CsClF6 in R-3m by PET-MAD-S 1.6+D3(BJ) (machine-learned potential) => Hill shear modulus 5.69 GPa, Hill Young's modulus EH 15.29 GPa, elastic stiffness c11 25.50 GPa, elastic stiffness c12 9.52 GPa, elastic stiffness c13 13.17 GPa, elastic stiffness c33 23.53 GPa
H4FeO2Br2 in C2/m by LDA+U => Hill shear modulus 13.36 GPa, Hill Young's modulus EH 35.71 GPa, highest spin moment of any atom 3.673 μB, Voigt-Reuss-Hill Poisson ratio ν_VRH 0.336, polycrystalline longitudinal elastic wave velocity vl 3.797 km s⁻¹, polycrystalline shear wave velocity 1.886 km s⁻¹
Cu3TlS2 in P-3m1 by PET-OMAD-S (machine-learned potential) => Hill shear modulus 9.72 GPa, Hill Young's modulus EH 25.03 GPa, elastic stiffness c11 53.16 GPa, elastic stiffness c12 21.25 GPa, elastic stiffness c13 20.40 GPa, elastic stiffness c33 14.82 GPa
ZrHfNi2Ge4 in P4mm by MACE-MPA-0 (machine-learned potential) => Hill shear modulus 70.94 GPa, Hill Young's modulus EH 177.9 GPa, elastic stiffness c11 210.7 GPa, elastic stiffness c12 83.92 GPa, elastic stiffness c13 93.37 GPa, elastic stiffness c33 139.4 GPa